Simulation summary

Compound, Space group, Case, Theory, Remark, Calculated band gap [eV], measured
baddeleyite-type TiO2, P21/c, -, hybrid DFT (HSE06), -, 3.73, TiO2 (phase not stated): band gap = 3.2 eV (pure)
FeCo3Si4, R3, -, revPBE, -, 0.00, -
In2SeS, Cm, -, HSE06@PBE, -, 1.21, -
TaInPI, P3m1, "2D sheet, 3-layer stack", DFT (LDA), -, 0.00, -
Co3Pd4, C2/m, -, DFT (PBEsol), -, 0.00, -
HfRh3, Pm-3m, "(111) surface, 9.1 Å film", RPBE, -, 0.00, "bulk HfRh3 (Cu3Au type, Pm-3m): band gap = 0 eV (a metal, no gap)"
CaFe2PAs(100), I4mm, slab thickness = 7.8 Å, DFT (LDA), doubtful, 0.00, -
ordered Sn0.5Ge0.5O2, Cmmm, -, hybrid DFT (HSE06), -, 2.87, -